First-principles data

[r2SCAN] K5AuBr4 in #12: mean interatomic distance between bromine and its 6 nearest neighbouring atoms = 3.305 Å
[HSE06] Rb2KInI3Br in #6: mean interatomic distance between bromine and its 6 nearest neighbouring atoms = 3.510 Å, mean interatomic distance between iodine and its 6 nearest neighbouring atoms = 3.616 Å
[r2SCAN] Cs3K3Br2ClI3 in Cm: mean interatomic distance between bromine and its 6 nearest neighbouring atoms = 3.507 Å, mean interatomic distance between chlorine and its 6 nearest neighbouring atoms = 3.420 Å
[r2SCAN] Cs3BrCl2 in Cmcm: mean interatomic distance between bromine and its 6 nearest neighbouring atoms = 3.613 Å
[r2SCAN] Fr2Tl2I3Br in #6: mean interatomic distance between bromine and its 6 nearest neighbouring atoms = 3.608 Å, mean interatomic distance between iodine and its 6 nearest neighbouring atoms = 3.729 Å
[r2SCAN] Cs2KInBr2Cl2 in #10: mean interatomic distance between bromine and its 6 nearest neighbouring atoms = 3.418 Å, mean interatomic distance between chlorine and its 6 nearest neighbouring atoms = 3.416 Å
[r2SCAN] Ba4RhAsBrCl in #10: mean interatomic distance between bromine and its 6 nearest neighbouring atoms = 3.513 Å, mean interatomic distance between chlorine and its 6 nearest neighbouring atoms = 3.413 Å